compound, symmetry, method, BEEF-vdW ensemble uncertainty in the O adsorption energy [eV]
Sb2Sc5(010), "Cmcm, no. 63", the study of adsorption in BEEF-vdW (on RPBE's structures), 0.33